{"formula": "tetragonal MoNi9Ga2", "sg": "P4/mmm", "case": "neutral molybdenum on the gallium site, 48-atom cell, from the pure elements", "xc": "PET-OMat-S (machine-learned potential)", "formation energy [eV]": 1.2}